Formula, Space group, Method, Result
Sr5PdNb36O96, No. 6, r²SCAN, calculated band gap 1.33 eV
Ga4GeSb2Te, I-42m, r²SCAN+rVV10, "electrons' distance to the next band at their edge 0.63 eV; holes' least distance to the next band, among the states near their edge 0.00 eV; hole mass in the lightest direction 0.28 mₑ; hole mass in the heaviest direction 0.31 mₑ; distance from the holes' edge to the other spin's 0.00 eV; holes' distance to the next band at their edge 0.00 eV"
SrO3, Aea2, DD-r²SCANH with spin-orbit coupling, excess of the least direct gap over the band gap by DD-r2SCANH 0.00 eV
KPt4Si4, No. 97, r²SCAN, shear modulus 59 GPa; Young's modulus 156 GPa